Computed values

bond scission of adsorbed CCCHC(O)CO that gives CCCHC(C)O* and O* on rhodium (100) by harmonic transition-state theory on r²SCAN+rVV10//rev-vdW-DF2 (remark: the same calculation in rev-vdW-DF2 missed its lab check on barriers) -> base-10 logarithm of the forward reaction rate constant in s⁻¹ at 200 °C 0.7, base-10 logarithm of the forward reaction rate constant in s⁻¹ at 300 °C 2.8, base-10 logarithm of the forward reaction rate constant in s⁻¹ at 400 °C 4.3, log10 of the site-normalized backward rate constant in s⁻¹ at unit coverages, 300 °C 2.3
reaction Ir(acac)(CO)₂* → Ir(CH₃C(O)CC(CH₃)O)(CO)₂* + H* on Ir(111) precovered with 5.0 C₂H₅ per nm², 1.61 nm² cell, acac: acetylacetonate by harmonic transition-state theory on optB88-vdW//rev-vdW-DF2 (remark: the same calculation in rev-vdW-DF2 missed its lab check on clean surfaces' barriers; the barrier may be too low, as DFT didn't follow the whole path; DFT didn't follow the whole path; may be too fast, as any rise to the separated fragments isn't counted) -> base-10 logarithm of the forward reaction rate constant in s⁻¹ at 200 °C -6.2, base-10 logarithm of the forward reaction rate constant in s⁻¹ at 300 °C -2.6, base-10 logarithm of the forward reaction rate constant in s⁻¹ at 400 °C 0.0, log10(s_r) at 300 °C, with s_r the reactive sticking coefficient without blocking by the layer -10.3
dissociation step CO(a) → C(a) + O(a) on Mo(110) with a pre-existing adlayer of 8.9 Cl atoms per nm², supercell area of 1.12 nm² by harmonic transition-state theory on r²SCAN+rVV10//rev-vdW-DF2 (remark: the same calculation in rev-vdW-DF2 missed its lab check on clean surfaces' barriers; the barrier may be too high, as the path starts above the reactants' lowest state) -> base-10 logarithm of the forward reaction rate constant in s⁻¹ at 200 °C -2.2, base-10 logarithm of the forward reaction rate constant in s⁻¹ at 300 °C 0.3, base-10 logarithm of the forward reaction rate constant in s⁻¹ at 400 °C 2.1
reaction Cu(acac)2* + H* → Cu(acac)* + Hacac* on Al-terminated θ-CuAl2(001), Hacac: acetylacetone (enol), acac: acetylacetonate by harmonic transition-state theory on optB88-vdW//rev-vdW-DF2 (remark: the same calculation in rev-vdW-DF2 missed its lab check on barriers; the surface itself rearranges) -> log10 of the forward rate constant in s⁻¹ at 200 °C, per site at unit coverages -12.0, log10 of the forward rate constant in s⁻¹ at 300 °C, per site at unit coverages -7.5, log10 of the forward rate constant in s⁻¹ at 400 °C, per site at unit coverages -4.3